Formula & Symmetry & Theory & Remark & Result \\
\hline
SnNbF7 & P21/m & HSE06 hybrid DFT & - & computed min. direct gap 4.48 eV; computed band-gap energy (incl. SOC) 4.41 eV; computed direct gap E_g,dir with spin-orbit coupling included 4.46 eV \\
WBr₃Cl & P1̄ & HSE06 hybrid DFT & - & computed min. direct gap 1.02 eV \\
BeAs₂ & P2₁/c & HSE06 hybrid DFT & - & computed min. direct gap 1.48 eV; computed band-gap energy (incl. SOC) 1.40 eV \\
YTiIrO₆ & C2/c & HSE06 hybrid DFT & - & computed min. direct gap 1.71 eV \\
SbCl₅ & P2₁/c & r2SCAN+rVV10 & - & computed min. direct gap 2.05 eV; computed band-gap energy (incl. SOC) 2.05 eV \\
Cs₂PrNpO₆ & Fm3̄m & HSE06 hybrid DFT & 4f levels left out & computed min. direct gap 3.03 eV; computed band-gap energy (incl. SOC) 2.55 eV; computed direct gap E_g,dir with spin-orbit coupling included 2.57 eV \\
CsCO₂N₆ & P2₁/c & HSE06 hybrid DFT & - & computed min. direct gap 4.50 eV; computed band-gap energy (incl. SOC) 4.50 eV \\
K₂Cr₂US₆ & C2/m & HSE06 hybrid DFT & - & computed min. direct gap 1.88 eV \\
Ca₂TiSiO₆ & Fm3̄m & HSE06 hybrid DFT & - & computed min. direct gap 4.08 eV; computed band-gap energy (incl. SOC) 4.06 eV \\
Li2Sr8B20O36(B2O5)(OH)2 & P-1 & HSE06 hybrid DFT & - & computed min. direct gap 6.11 eV; computed band-gap energy (incl. SOC) 6.10 eV \\
CsDy(SO₄)₂ & P3̄ & r2SCAN meta-GGA & 4f levels left out & computed min. direct gap 6.51 eV \\
K₃ZnF₆ & P1̄ & HSE06 hybrid DFT & - & computed min. direct gap 1.35 eV \\
Ba₃Lu₂O₆ & I4/mmm & HSE06 hybrid DFT & - & computed min. direct gap 3.87 eV; computed band-gap energy (incl. SOC) 3.87 eV; computed direct gap E_g,dir with spin-orbit coupling included 3.87 eV \\
K2Li2PaS4 & C2/m & HSE06 hybrid DFT & - & computed min. direct gap 2.21 eV \\
Ba₆EuCl₂F₁₂ & P6̄ & HSE06 hybrid DFT & - & computed min. direct gap 3.36 eV \\
K2CaThTe4 & P2/m & HSE06 hybrid DFT & - & computed min. direct gap 1.94 eV; computed band-gap energy (incl. SOC) 1.69 eV; computed direct gap E_g,dir with spin-orbit coupling included 1.69 eV \\
Ca6TiO8 & Fm-3m & GW (G₀W₀@r2SCAN) & - & computed min. direct gap 6.07 eV; VBM quasiparticle weight Z 0.76; quasiparticle residue at the bottom of the conduction band 0.77 \\
In₂ZrSe₃ & P2₁/m & r2SCAN+rVV10 & - & computed min. direct gap 0.27 eV \\
Ca₃GaN₃ & R3m & r2SCAN meta-GGA & - & computed min. direct gap 1.80 eV \\
CoSbP & P2₁/c & HSE06 hybrid DFT & - & computed min. direct gap 0.91 eV; computed band-gap energy (incl. SOC) 0.28 eV; computed direct gap E_g,dir with spin-orbit coupling included 0.92 eV \\
Tl3NdSb2Se6 & C2/m & HSE06 hybrid DFT & 4f levels left out & computed min. direct gap 1.33 eV; computed band-gap energy (incl. SOC) 0.99 eV; computed direct gap E_g,dir with spin-orbit coupling included 1.19 eV \\
Rb3LiCa2F9 & P-3m1 & HSE06 hybrid DFT & - & computed min. direct gap 0.45 eV \\
SrYCuTe₂S & Cmcm & HSE06 hybrid DFT & - & computed min. direct gap 1.75 eV; computed band-gap energy (incl. SOC) 1.04 eV; computed direct gap E_g,dir with spin-orbit coupling included 1.62 eV \\
ZnFe₃O(PO₄)₃ & P2₁/m & HSE06 hybrid DFT & - & computed min. direct gap 3.51 eV \\